DyHg (Pm-3m), (110) surface, 7.8 Å film | r2SCAN | work function 3.40 eV
AlMn₂Si(100) surface (#139), 5.6 Å thick film | r2SCAN | work function 4.35 eV
WTaS₃Se (#6), atomically thin sheet, 2 layers thick | HSE12+SOC (remark: doubtful) | work function 5.73 eV
ZrAuCu (I4mm), (100) surface, 8.5 Å film | mBEEF | work function 3.94 eV
Ni₂TiSi₂(100) surface (#129), 7.1 Å thick film | PBEsol | work function 4.47 eV
Ti₅Zr(10-10) surface (#189), 4.4 Å thick film | LDA | work function 3.59 eV
Ti₅Si(100) surface (#65), 3.9 Å thick film | vdW-DF-cx | work function 3.16 eV
Sn₂MoHfSe₈ (#12), atomically thin sheet, 2 layers thick | HSE12s (remark: not the ground state; doubtful: this k-mesh is coarse for a metal) | work function 6.22 eV
Au₃Y₂Ca(110) surface (#123), 10.1 Å thick film | optB88-vdW | work function 3.46 eV
RhFe₂Zr₃, (110)-cut slab, thickness ≈ 9 Å, indexed as {110} in the underlying cubic cell, Ni substituted for the outermost Fe | HSE12 (remark: doubtful) | work function 3.78 eV
NbCr2 (P63/mmc), (10-10) surface, 4.2 Å film | PBEsol | work function 4.29 eV
IrV₈(100) surface (#139), 17.8 Å thick film | r2SCAN | work function 3.95 eV
CuNiMg₂(110) surface (#225), 6.5 Å thick film | optPBE-vdW | work function 4.13 eV
Cu₄Mn₃Ge₂, (10-10)-cut slab, ≈12-Å-thick layer with the outermost Cu substituted by Pd, indices in the ordered crystal's lattice basis | HSE06 | work function 4.41 eV
Ti₄C₂O(001) surface (#12), 9.2 Å thick film | r2SCAN | work function 4.48 eV
GaPtZr₄(101) surface (#124), 6.3 Å thick film | AM05 | work function 3.25 eV
UAsS(100) surface (#139), 5.7 Å thick film | PBEsol | work function 4.16 eV
Co₅Cr, (100)-cut slab, thickness ≈ 7 Å, indexed as {110} in the underlying cubic cell, Rh substituted for the outermost Co | LDA (remark: doubtful) | work function 4.70 eV
Al₅Ni₄Ti(110) surface (#123), 8.1 Å thick film | HSE06 | work function 4.64 eV
Mg4PdAl (I422), (100) surface, 16.8 Å film | HSE06 | work function 3.52 eV
La5ScZn4, (110) film, about 8 Å thick | HSE06 | work function 3.05 eV
TaAu5 (C2/m), (100) surface, 11.9 Å film | LDA | work function 4.74 eV
CuPd₃(0001) surface (#194), 8.9 Å thick film | rMS-RPBEl | work function 4.88 eV
PdGeBi (C2/m), (100) surface, 13.1 Å film | HSE06 | work function 4.20 eV